Calculated properties

We ran r2SCAN+rVV10 on CsNaSr2Cl6 [R3] and found that its me* is 0.46 m0.
When SnW3(PO4)6 [P1] is calculated with r2SCAN+U, the me* is 13.00 m0.
We ran r²SCAN on delafossite NdCuO2 and found that its me* is 0.65 m0.
When KMg2Cd2As3 [R-3m] is calculated with r2SCAN+rVV10, the me* is 0.09 m0.
We ran r2SCAN+rVV10 on Tl3PaV2Se6 [C2/m] and found that its me* is 0.92 m0.
We ran HSE06 + SOC on Cu2CdSnTe2Se2 [Fmm2] and found that its me* is 0.12 m0.
When CsOsHBr6 [P-1] is calculated with r2SCAN+rVV10, the me* is 7.00 m0.
When K2In2GeO6 [C2/m] is calculated with r²SCAN, the me* is 0.36 m0.
We ran r2SCAN+rVV10 on C26H20N6 [P-1] and found that its me* is 6.60 m0.
We ran r²SCAN on YBi2ScO6 [R3] and found that its me* is 0.77 m0.
We ran r2SCAN+U+rVV10 on molybdenum(IV) fluoride [P1] and found that its me* is 11.00 m0.
When Pa2MgSb2N2 [C2/m] is calculated with r²SCAN, the me* is 2.20 m0.
We ran r²SCAN on K2ZnSb(SH)S3 [P-1] and found that its me* is 0.94 m0.
When Ca4AsSe2I [P2/m] is calculated with r2SCAN+rVV10, the me* is 0.42 m0.
We ran r²SCAN on Zn4AsNI2 [I-4] and found that its me* is 0.17 m0.
We ran r2SCAN+U on SrNi3Ti4O12 [Im-3] and found that its me* is 1.10 m0.
When Bi4FeS7 [C2/m] is calculated with r²SCAN, the me* is 0.26 m0.
When CsNiH3 [P63/mmc] is calculated with r²SCAN, the me* is 1.10 m0.
When K2HgO2 [I4/mmm] is calculated with r²SCAN, the me* is 1.00 m0.
When C10H13Cl2NO4 [P-1] is calculated with r2SCAN+rVV10, the me* is 14.00 m0.
When K5TcO4F2 [Amm2] is calculated with r²SCAN, the me* is 1.20 m0.
We ran r²SCAN on MgSnF4 [C2/c] and found that its me* is 0.61 m0.
We ran r²SCAN on GdAuOSe [Cmme] and found that its me* is 0.86 m0.
We ran r²SCAN on Li4Sr3Sn2N6 [C2/m] and found that its me* is 0.28 m0.
When Ca2HgAs2 [Cmc21] is calculated with r2SCAN+rVV10, the me* is 0.15 m0.
We ran r2SCAN+U on NaZnVCl6 [P-31c] and found that its me* is 11.00 m0.
When C20H40CuN6O8 [P-1] is calculated with r2SCAN+rVV10, the me* is 24.00 m0.
When PdS2O7 [P21/c] is calculated with r²SCAN, the me* is 29.00 m0.
We ran r2SCAN+rVV10 on cesium hexachlorohafnate [Fm-3m] and found that its me* is 2.30 m0.
When Sr3ErRhO6 [R-3c] is calculated with r²SCAN, the me* is 5.60 m0.
When FrEuBi [P4/nmm] is calculated with r2SCAN+rVV10, the me* is 0.29 m0.
We ran r2SCAN+rVV10 on RaSrSe2 [R-3m] and found that its me* is 0.42 m0.